Crystal & Symmetry & Case & Method & Result \\
\hline
Ti2N2Se & P-3m1 & keeping the Ti2N2S lattice & DFT (LDA) & density of states within about 0.2 eV of the Fermi energy 0.130 states/eV per atom \\
MgCd5ZnTe7 & R3m & uniaxial strain ε = +1% along [11-20] & DFT (r2SCAN) & hole effective mass (harmonic mean over directions) 0.285 m0; strain energy Es 0.385 meV/atom; uniaxial stress (tension positive) 0.407 GPa \\